Computed values

GGA-PBEsol predicts that InGaSb₂ in P3m1, trigonal has a formation energy of -0.06 eV/atom.
PET-OMAD-S (machine-learned potential) gives TiWAlC in P63mc a formation energy of -0.51 eV/atom.
RPBE gives Cu4O2SeS in P2 (1 + 1 superlattice) a calculated band gap of 0.00 eV.
AM05 predicts that CuPt in P4/mmm, tetragonal (m/n superlattice, m = 1, n = 1) (remark: doubtful) has a density of states within about 0.4 eV of the Fermi level of 0.875 states/eV per atom.
HSE gives a sheet of GeSb₂Se₄ (180°-twisted bilayer, Se-on-Se stacking) (remark: doubtful: the step to a band edge, which was taken from another method's bands, may not hold here) a calculated band gap of 0.00 eV.
GGA-PBEsol predicts that calcium diantimonide in Cmcm, orthorhombic has a density of 5.777 g/cm³, a mean distance to the nearest neighbour of 3.104 Å, a lattice constant a of 4.598 Å, a lattice constant b of 16.71 Å, a lattice constant c of 4.245 Å and a mean distance from Sb to its 12 nearest neighbours of 3.433 Å.
PBE+D3(BJ) gives a sheet of SnS2 (two layers, parallel, S over a deeper S) a binding energy of the two layers of 0.309 J/m².
PBE+rVV10L gives WMoSe₂Te₂ in P3m1, trigonal a hole mass (harmonic mean over directions) of 1.170 m_e.
rSCAN predicts that Fe₃Ni in P4/mmm, tetragonal (remark: doubtful: it includes the strain energy of another functional's geometry) has a formation energy of -0.02 eV/atom.
r²SCAN predicts that FePt₂Ni in Pmmm, orthorhombic (remark: doubtful: it includes the strain energy of another functional's geometry) has a formation energy of -0.26 eV/atom.
DFT-LDA predicts that a sheet of GeBi₂SeTe₃ (bilayer, parallel stacking, Se over Te) (remark: doubtful: it includes the strain energy of another functional's geometry) has a binding energy of the two layers of 0.115 J/m².
Stillinger-Weber (force field) predicts that Cd₄S₂TeSe in P-4m2, tetragonal (m/n superlattice, m = 1, n = 1) has a shear modulus (Hill average) of 30.52 GPa, a Young's modulus (Hill average) of 76.85 GPa, an elastic constant C11 of 91.83 GPa, an elastic constant C12 of 27.67 GPa, an elastic constant C13 of 37.74 GPa and an elastic constant C33 of 88.56 GPa.